Simulation summary

SrAu3Ga3 [Pmmn]; r²SCAN; ε″ (interband, 0.5 eV) 75; ε″ (interband, 0.75 eV) 57; ε″ (interband, 1 eV) 55; ε″ (interband, 1.25 eV) 41; ε″ (interband, 1.5 eV) 26; ε″ (interband, 2 eV) 14
K2Li2TiSe4 [I-42m, No. 121]; r2SCAN+rVV10 shifted to the HSE06 gap; refractive index n (λ → ∞) 1.96; high-frequency dielectric constant ε∞ 3.82; n(589 nm) 2.07; optical anisotropy Δn in the long-wavelength limit 0.036; birefringence at 589 nm 0.051; Abbe's number 10
Ac2O2(CO3) [Cmcm, No. 63]; r²SCAN; energy offset between the first and second valence bands 0.00 eV
Cs3Ag2BaBr9 [P-3m1]; r2SCAN+rVV10; V/N 35.8 Å^3/atom
Ca3Au4Sn4 [Immm, No. 71]; r²SCAN; mean Bader basin volume V_Bader of Ca 14.6 Å^3; mean Bader basin volume V_Bader of Au 30.0 Å^3; mean Bader basin volume V_Bader of Sn 25.0 Å^3
Na3Tl3CoO8 [R-3m, No. 166]; r2SCAN shifted to the HSE06 gap; refractive index n (λ → ∞) 2.20; high-frequency dielectric constant ε∞ 4.83; n(589 nm) 2.35; optical anisotropy Δn in the long-wavelength limit 0.289; birefringence at 589 nm 0.364; photon energy at which the direct absorption coefficient reaches 1 μm⁻¹ 2.54 eV
BaSrAg [C2/m, No. 12]; r²SCAN; V/N 40.5 Å^3/atom
BaAg2TiF8 [P2/m, No. 10]; r²SCAN; bulk modulus divided by modulus of rigidity 3.09; speed of longitudinal sound waves 3.46 km/s; transverse sound velocity 1.64 km/s; mean sound velocity vm 1.85 km/s; Debye temperature 220 K; minimum phonon thermal conductivity 0.60 W m⁻¹ K⁻¹
Ca3La3YS8 [R-3m, No. 166]; r2SCAN+rVV10; ε″ (interband, 3 eV) 0.29; ε″ (interband, 5 eV) 4.1
La7Co4InGe12 [P4/m]; r²SCAN; mean Bader basin volume V_Bader of La 21.8 Å^3; mean Bader basin volume V_Bader of Co 14.5 Å^3; mean Bader basin volume V_Bader of In 29.2 Å^3; mean Bader basin volume V_Bader of Ge 22.0 Å^3
NiRuF5 [C2/c]; r2SCAN+U; effective mass of electrons in the [101] direction 2.7 m_e; effective mass of electrons in the [10−1] direction 32 m_e
LaErO3 [Pnma, No. 62]; r²SCAN; Er–O nearest-neighbor distance 2.22 Å; La–O nearest-neighbor distance 2.37 Å
V2Se3S [P-6m2]; r2SCAN+rVV10; volume dependence of the magnetic moment, ∂ln m/∂ln V 0.40; bulk modulus under hydrostatic loading 34.9 GPa
CoPt9Al2 [P4/mmm, No. 123]; r²SCAN; (ρλ)_max (worst transport axis) 12.7 ×10⁻¹⁶ Ω m²; spin polarisation of the current 8 %
Ca5Bi3O12 [P-62m, No. 189]; r²SCAN; bare Drude plasma energy 1.86 eV; minimum unscreened plasma energy over polarizations 1.41 eV; ħω of the lowest plasmon 1.17 eV; interband absorption onset energy 2.86 eV; width of the transparent region above the plasmon frequency 1.69 eV; solar absorptance of an opaque sample 83 %
C6H8N10O10 [P-1, No. 2]; r2SCAN+rVV10; convex hull distance ΔE_hull 554 meV/atom; E_coh 4.39 eV/atom; density 1.92 g/cm3